Computed values

We ran r2SCAN on r2SCAN+rVV10 geometries on a surface Pt atom (bonded to 9 Pt, and to Cl of the adsorbate; level with the adsorbate-free surface's top heavy atom) beside reacted SiHCl3 (split into Cl3Si (on Pt) and H (on Pt)) on clean Pt(111) surface (surface coverage 0.94 nm⁻²) (remark: other products may be lower) and found that its Pt Bader charge (ground state) is 0.03 e and its atoms-in-molecules (AIM) charge on Pt with the core vacancy present and its charge counted is 0.08 e.